r²SCAN ΔSCF on HSE06 geometries run on bilayer model 2 of a-SiO2 on top of a-InGaZnO4, added F atom (bonded to 1 Si at 1.62 Å; 0.3 Å into the amorphous InGaZnO4 from the interface) at an O vacancy with added H and F (charge +2; 0.9 Å into the amorphous InGaZnO4 from the interface) in a stack (remark: atoms' shifts narrowly missed their lab check; one small model of the interface) finished: F 1s core-level binding energy referenced to the a-InGaZnO4 VBM (calibrated against one experimental line) = 686.33 eV
HSE06 ΔSCF on r²SCAN+rVV10 geometries run on fluorinated monoclinic HfO2(-111), with 18.3 F per nm², surface F atom (bonded to 2 Hf; 0.3 Å below the adsorbate-free surface's top heavy atom; one of 2 alike) beside intact adsorbed Si(OEt)4, coverage 0.76 per nm² (remark: its lab check passed, but had no case like this; the surface is metastable, as it has a lower form; a bond of the surface opens) finished: F 1s BE (vs. E_vac of the adsorbate-free surface, one-point calibration to experiment) = 692.64 eV
r²SCAN ΔSCF on r²SCAN+rVV10 geometries run on AlN(0001) with a 3:4 ratio of adsorbed F to top-layer Al, surface F atom (bonded to Al; level with the adsorbate-free surface's top heavy atom; one of 2 alike) beside reacted SiH2Cl2 (split into ClH2Si (on Al and F) and Cl (on Al)), coverage = 1.00/nm2 (remark: its lab check passed, but had no case like this; the slab has an unscreened polarization field; the slab's own field lowers the top's lines by roughly 0.55 eV against the substrate's; other products may be lower) finished: F 1s BE (vs. E_vac of the adsorbate-free surface, one-point calibration to experiment) = 690.15 eV
r²SCAN ΔSCF on r²SCAN+rVV10 geometries run on fluorinated wurtzite ZnO(10-10) with 11.9 F per nm², surface F atom (bonded to 3 Zn; 1.3 Å below the adsorbate-free surface's top heavy atom) beside reacted MoF6 (split into F5MoO (with O from the slab, on Zn) and F (on Zn)), coverage = 0.75/nm2 (remark: its lab check passed, but had no case like this; the surface is metastable, as it has a lower form; other products may be lower) finished: F 1s BE (vs. E_vac of the adsorbate-free surface, one-point calibration to experiment) = 691.41 eV
HSE06 ΔSCF on r²SCAN+rVV10 geometries run on bare (0001) face of beta-Si3N4, F atom (in C4F5; bonded to C; F-C 1.29 Å; one of 3 alike) of reacted octafluorocyclobutane (split into C4F5 (on N and Si) and 3 × F (on Si)), coverage = 0.67/nm2 (remark: its lab check passed, but had no case like this; the surface is metastable, as it has a lower form; other products may be lower) finished: F 1s BE (vs. E_vac of the adsorbate-free surface, one-point calibration to experiment) = 694.09 eV
HSE06 ΔSCF on r²SCAN+rVV10 geometries run on unfunctionalized (0001) face of hexagonal La2O3, F atom (in ClF; bonded to Cl) of reacted ClF3 (split into ClF (on La) and 2 × F (on La)), coverage = 0.83/nm2 (remark: its lab check passed, but had no case like this; other products may be lower; a little less sure, as it converged slowly) finished: F 1s BE (vs. E_vac of the adsorbate-free surface, one-point calibration to experiment) = 690.01 eV